Formula  Case  Functional  Remark  Result  expt.
polar orthorhombic (Pca21) Hf0.5Zr0.5O2 with Al on 6.25% of the cation sites and compensating vacancies on 1.56% of the O sites  (111) film at -1% biaxial strain, one quasi-random Hf15Zr15Al2O63 cell  r2SCAN  not checked against measurements  a 5.243 Å; lattice constant b 5.021 Å; cell parameter c 5.044 Å  -
CF$_3$C(O)O* dissociation to CF$_3$CO* + O* at the (211) surface of rhodium  -  RPBE//rev-vdW-DF2  -  forward barrier E$_a$,fwd, referenced to the adsorbed reactant 1.98 eV  -
low-density amorphous structure of InGaZnO$_4$ at 5.24 grams per cubic centimetre  O atom (bonded to 1 In, 1 Ga and 2 Zn; 3.01 Å from the defect) at an O vacancy holding one H (charge +1; as H on metal; the missing O was bonded to 1 Ga and 2 Zn; nearest metals Ga at 1.9 Å, Zn at 2.1 Å, Zn at 2.2 Å, Zn at 3.0 Å and Ga at 3.0 Å)  LAK on r²SCAN geometries  such values missed their lab check; a learned potential made the glass; includes a lasting rearrangement of the glass  C_Q(¹⁷O) -1.71 MHz  -
Si  Ta$_\text{i}$ center, spin magnetic moments of 2 and 1 μB in charge states +1 and 0, respectively  HSE06  the spin is unsure  charge-state transition level (0/+) referenced to the VBM 0.63 eV; charge-state transition level (0/+) under the CBM 0.51 eV  Si (Fd-3m): defect level below the conduction band = 0.58 eV (for Ta, donor, interstitial), defect level below the conduction band = 0.58 eV (for Ta, donor, probably interstitial)